ZnHgTeSe (No. 8); mTASK; calculated energy band gap 0.80 eV
Cs2K2Mg4SbAs3 (No. 107), (001) in-plane biaxial strain of +1.5%; DFT-PBEsol (remark: without LO-TO splitting); highest phonon wavenumber at q = 0 (without LO–TO splitting) 296 cm⁻¹
KZnHgAlS4 (No. 5); EV93; hole effective mass (harmonic mean over directions) 1.978 mₑ
Zr4AlAsN2 (P-6m2), on the lattice of Ti4AlAsN2; DFT-PBEsol; bulk resistivity at room temperature 22.8 micro-ohm cm